Computed values

Task: estimate the PBEsol + Boltzmann transport with a constant mean free path result for monoclinic VP2 (vanadium diphosphide) (C2/m) (r²SCAN geometry, b < c < a setting) (remark: the same calculation in r2SCAN missed its lab check).
Answer: apparent Hall density at T = 295 K based on the magnitude of the average RH 0.966 ×10²² cm⁻³ and μH/λ at 295 K (mean free path λ in nm) 0.761 cm²/(V s)